Simulation summary

Formula; Space group; Case; Theory; Result
HfZrV2O8; Pm; -; PET-OMat-S (machine-learned potential); bulk modulus K 65 GPa
hcp Au; -; +0.5% biaxial strain in the (11-20) plane; EAM (force field); "strain energy 0.447 meV/atom; average in-plane stress (tensile positive) 0.874 GPa"